Computed values

crystal; case; functional; remark; result
low-cristobalite SiO2 (101) facet terminated by single silanols at 4.9/nm²; "O atom (in C5H14OSbSiTe; bonded to C and Sb; accepting an H bond from O) of the adsorbed product of the step O-Sb(OEt)2* + Te(SiMe3)2 → O-Sb(OEt)(Te(SiMe3))* + SiMe3(OEt) (earlier: Sb(OEt)3 binds at O-H and loses OEt as EtOH), adsorption density 0.61 nm⁻²"; r2SCAN ΔSCF on r2SCAN+rVV10 geometries; "its lab check passed, but had no case like this; the product may have lower forms"; O 1s CLS in the initial-state approximation, relative to the substrate peak 0.07 eV
Al2O3 on Ga-terminated GaAs(001); "O atom (bonded to 1 Al at 1.81 Å and 2 Ga at 1.91 Å; 1.9 Å from the defect's centre; 0.3 Å into the amorphous Al2O3 from the interface) at a Ga dangling bond (backed by two As and one O) (charge 0; spin moment 1 μB; 0.5 Å into the GaAs from the interface) in a stack"; PBEsol ΔSCF on HSE06 geometries; "atoms' shifts narrowly missed their lab check; one small model of the interface"; "initial-state contribution to the O 1s core-level shift relative to the same atom without the defect -0.01 eV; O 1s chemical shift due to final-state effects, relative to the same atom in the defect-free system -0.18 eV"
hydroxylated (0001) slab of wurtzite ZnO (bridging OH: 5.6 nm⁻²); "surface O atom (bonded to H and Zn, and to O of the adsorbate; donating an H bond to O; 0.5 Å above the adsorbate-free surface's top heavy atom) beside adsorbed atomic O, adsorption density 0.92 nm⁻²"; r2SCAN ΔSCF on r2SCAN+rVV10 geometries; "the slab has an unscreened polarization field; the slab's own field lowers the top's lines by roughly 0.2 eV against the substrate's; a bond of the surface opens"; O 1s CLS in the initial-state approximation, relative to the substrate peak 1.66 eV
β-Si3N4(0001) with 6.0 NH2 and 6.0 NH per nm²; "O atom (in C6H14O3V; bonded to V) of the adsorbed product of the step N-H* + VO(OiPr)3 → N-VO(OiPr)2* + iPrOH, coverage 0.67 per nm²"; r2SCAN ΔSCF on r2SCAN+rVV10 geometries; "not checked against measurements; the product may have lower forms"; initial-state part of the O 1s shift (relative to O bonded to V in gaseous VO(OiPr)3) -0.54 eV
(001)-oriented anatase TiO2 after surface hydroxylation (4.7 × 10¹⁴ terminal OH groups/cm²); "O atom (in HO2; bonded to H and O, and to Ti of the surface; donating an H bond to O) of the adsorbed product of the step OH* + H2O2 → OOH* + H2O, adsorption density 0.78 nm⁻²"; r2SCAN ΔSCF on r2SCAN+rVV10 geometries; "the real surface's full reconstruction is left out; the product may have lower forms"; O 1s CLS in the initial-state approximation, relative to the substrate peak 2.35 eV